Simulation summary

At the rev-vdW-DF2 level, a layer of adsorbed CN on Si-terminated TiSi(210) (lattice parameters b < c < a) (slab area 0.97 × 10⁻¹⁴ cm² per cell) (remark: not checked against measurements) shows an adsorbate formation energy, averaged over all adsorbates at 1.0/nm², with respect to CH₄(g), NH₃(g) and H₂(g) of 1.91 eV, an adsorbate formation energy, averaged over all adsorbates at 2.1/nm², with respect to CH₄(g), NH₃(g) and H₂(g) of 1.98 eV, an adsorbate formation energy, averaged over all adsorbates at 3.1/nm², with respect to CH₄(g), NH₃(g) and H₂(g) of 2.14 eV, an adsorbate formation energy, averaged over all adsorbates at 4.1/nm², with respect to CH₄(g), NH₃(g) and H₂(g) of 2.24 eV, an adsorbate formation energy, averaged over all adsorbates at 6.2/nm², with respect to CH₄(g), NH₃(g) and H₂(g) of 2.41 eV and an adsorbate formation energy, averaged over all adsorbates at 8.2/nm², with respect to CH₄(g), NH₃(g) and H₂(g) of 2.57 eV.

According to r2SCAN+rVV10//rev-vdW-DF2, SiCl(ads) on CoSi₂(110), mixed Co–Si termination (slab area 1.21 × 10⁻¹⁴ cm² per cell) (remark: not checked against measurements; the surface itself rearranges; at best metastable in rev-vdW-DF2; a forced packing, past saturation) has an adsorbate formation energy, averaged over all adsorbates at 10.7/nm², with respect to SiH₄(g), HCl(g) and H₂(g) of -1.13 eV.

At the optB88-vdW//rev-vdW-DF2 level, Si-terminated hexagonal MoSi₂(101̄1) with an adsorbed layer of (CH₃)₃CN (slab area 1.78 × 10⁻¹⁴ cm² per cell) (remark: not checked against measurements; the surface itself rearranges; may be far too high, as forms that rebuild the surface were set aside) shows an adsorbate formation energy, averaged over all adsorbates at 4.5/nm², with respect to CH₄(g), NH₃(g) and H₂(g) of 2.59 eV.

According to r2SCAN+rVV10//rev-vdW-DF2, an adlayer of BH on Ru(10-11) (0.93 nm² cell) has an E_f per adsorbate at 17.3 nm⁻² (average, referenced to BH₃(g) and H₂(g)) of -2.04 eV, an E_f per adsorbate at 22.7 nm⁻² (average, referenced to BH₃(g) and H₂(g)) of -1.74 eV and an E_f per adsorbate at 23.8 nm⁻² (average, referenced to BH₃(g) and H₂(g)) of -1.68 eV.

According to RPBE//rev-vdW-DF2, Pt(111) slab with a C₂H₅ adsorbate layer (slab area 1.29 × 10⁻¹⁴ cm² per cell) has an E_f per adsorbate at 7.0 nm⁻² (average, referenced to CH₄(g) and H₂(g)) of 2.15 eV, an E_f per adsorbate at 7.8 nm⁻² (average, referenced to CH₄(g) and H₂(g)) of 2.41 eV and an E_f per adsorbate at 9.3 nm⁻² (average, referenced to CH₄(g) and H₂(g)) of 2.90 eV.

At the rev-vdW-DF2 level, Mo(321) slab with a SiF adsorbate layer (slab area 1.11 × 10⁻¹⁴ cm² per cell) (remark: at best metastable in rev-vdW-DF2; a forced packing, past saturation) shows an adsorbate formation energy, averaged over all adsorbates at 12.6/nm², with respect to HF(g), SiH₄(g) and H₂(g) of -2.21 eV.

At the rev-vdW-DF2 level, an adsorbate layer of CH on TaSi₂(101̄2) with Si termination (slab area 1.53 × 10⁻¹⁴ cm² per cell) (remark: not checked against measurements; the surface itself rearranges) shows an E_f per adsorbate at 7.9 nm⁻² (average, referenced to CH₄(g) and H₂(g)) of 1.17 eV, an E_f per adsorbate at 9.8 nm⁻² (average, referenced to CH₄(g) and H₂(g)) of 1.29 eV and an E_f per adsorbate at 10.5 nm⁻² (average, referenced to CH₄(g) and H₂(g)) of 1.32 eV.

At the RPBE//rev-vdW-DF2 level, O/C54-TiSi₂(111) adlayer system with atomic O on the Si termination (slab area 1.36 × 10⁻¹⁴ cm² per cell) (remark: not checked against measurements; the surface itself rearranges; lies above a mixture of thinner and denser layers in rev-vdW-DF2) shows a ΔEf per adsorbate at 2.2 nm^-2 vs. O₂(g), mean of -3.13 eV, a ΔEf per adsorbate at 4.4 nm^-2 vs. O₂(g), mean of -3.12 eV, a ΔEf per adsorbate at 6.6 nm^-2 vs. O₂(g), mean of -3.26 eV, a ΔEf per adsorbate at 8.8 nm^-2 vs. O₂(g), mean of -3.20 eV, a ΔEf per adsorbate at 11.0 nm^-2 vs. O₂(g), mean of -3.19 eV and a ΔEf per adsorbate at 13.2 nm^-2 vs. O₂(g), mean of -3.27 eV.